Li6PAs (space group P-6m2), +1.5% biaxial strain in the (10-10) plane | PBE | calculated Eg (direct): 1.789 eV
lithium beryllium arsenide (LiBeAs) (space group #129), biaxially strained by +2.25% in the (110) plane | revPBE | calculated Eg (direct): 1.561 eV
Sn4S3Se, 2D sheet, biaxially strained in plane by +0.75% | HSE06@PBE | calculated Eg (direct): 1.418 eV
TaVO5 (space group Pmn21), +1.6% biaxial strain in the (010) plane | PBE | calculated Eg (direct): 1.765 eV
alpha-Ga2O3 (space group R-3c), -2% uniaxial strain along [0001] | LDA | calculated Eg (direct): 3.069 eV; vs experimental value: unstrained Ga2O3 (α (corundum), R-3c): smallest direct gap 5.3 eV
HfPtS4 (space group P2/m), -3.6% biaxial strain in the (100) plane | PBE | calculated Eg (direct): 0.767 eV
SnIn2GeO6 (space group #146) | PBE+D3 | calculated Eg (direct): 1.544 eV
tetragonal CsAuI3 (space group #139) | LDA | calculated Eg (direct): 0.765 eV; vs experimental value: band gap 1.31 eV (mixed-valence double perovskite, direct)